First-principles data

monoclinic ordered BaMgSi₀.₇₅Ge₀.₂₅ in Pm, no. 6 by MACE-MPA-0 (machine-learned potential) → shear modulus (Hill average) 18.04 GPa, Young's modulus (Hill average) 46.42 GPa, highest zone-centre vibration of the computed cell 244.7 cm⁻¹, energy of mixing from BaMgSi and BaMgGe in the Pnma structure -0.95 meV/atom, Poisson's ratio (Hill average) 0.287, longitudinal speed of sound in a polycrystal 3.921 km/s
orthorhombic LaZn₄ in Cmcm, no. 63, neutral Zn-site vacancy (site 1 of 3), Zn-rich limit, 30-atom supercell by r²SCAN+SOC (remark: doubtful: it includes the strain energy of another functional's geometry) → defect formation energy 1.39 eV